Computed values

compound  symmetry  system  method  result
elemental silicon-I  -  substitutional Co atom (CoSi), 1 in 32  vdW-DF2  net spin moment of the cell 1 μB; largest spin moment on one atom 0.601 μB
V-Ir compound V9Ir  C2/m, No. 12  -  GGA-PBEsol  density of states within about 0.2 eV of the Fermi level 1.152 states/eV per atom